Computed values

r2SCAN gives ordered InAl0.5Ga0.5S3 (space group No. 1) a conduction-band effective mass of 0.30 m0.
r2SCAN gives TiTaO4 (titanium tantalum oxide) (space group No. 65) a density of electronic states g(E) within roughly 0.2 eV on either side of the Fermi level of 0.472 states/eV per atom, a spin polarization near EF of 75.88 % and a largest atomic spin magnetic moment of 0.573 Bohr magnetons.
optB88-vdW predicts that Ti2VCN2 (space group No. 164) (ε_[0001] = -1.6%, uniaxial) (remark: doubtful) has a density of electronic states g(E) within roughly 0.2 eV on either side of the Fermi level of 0.465 states/eV per atom.
SevenNet-0 (machine-learned potential) predicts that GaIn5N6 (gallium indium nitride) (space group No. 156) (ε_[0001] = -2.4%, uniaxial) has an average volume per atom of 15.2 Å3/atom.
WC predicts that ClF3 (space group No. 36) (remark: doubtful) has a conduction-band effective mass of 4.34 m0.
PBE+U gives MnVF5 (manganese vanadium fluoride) (space group No. 15) a net magnetization of 1.00 μB/atom.
PBE predicts that FeCoB (iron cobalt boride) (space group No. 57) (ε_[001] = +1.5%, uniaxial) has a density of electronic states g(E) within roughly 0.4 eV on either side of the Fermi level of 0.847 states/eV per atom, a spin polarization near EF of -38.88 %, a largest atomic spin magnetic moment of 2.051 Bohr magnetons, a strain energy of 1.391 meV atom⁻¹ and a σ_uniaxial (tensile > 0) of 3.666 GPa.
PBE+D3(BJ) gives TaWS4 (tantalum tungsten sulfide) (space group No. 187) (under biaxial strain of +3% in the (0001) plane) a lattice parameter a of 3.325 angstrom, a c of 11.95 angstrom, a density ρ of 7.155 g cm⁻³, an average distance from each atom to its closest neighbor of 2.459 angstrom, a shortest Ta nearest-neighbour distance of 2.472 angstrom and a longest Ta bond length in the first coordination shell of 2.472 angstrom.
PBE gives Zn3InAlO6 (zinc indium aluminum oxide) (space group No. 160) a computed smallest direct gap of 1.561 eV.
PBE+D3(BJ) predicts that AlB3N4 (space group Pmm2) (at 4 GPa) has a lattice parameter a of 2.625 angstrom, a b-axis length of 6.098 angstrom, a c of 4.689 angstrom, a density ρ of 2.554 g cm⁻³, an average distance from each atom to its closest neighbor of 1.493 angstrom and a shortest B nearest-neighbour distance of 1.361 angstrom.
PET-OMat-S+D3(BJ) (machine-learned potential) predicts that ordered InSe0.5S0.5 (space group No. 187) (remark: without LO-TO splitting) has a highest Γ-point phonon frequency of 271 cm⁻¹.
MEAM (force field) predicts that hcp Co (under biaxial strain of +1.6% in the (0001) plane) has a strain energy of 6.262 meV atom⁻¹ and an average in-plane normal stress (+ tensile, − compressive) of 5.482 GPa.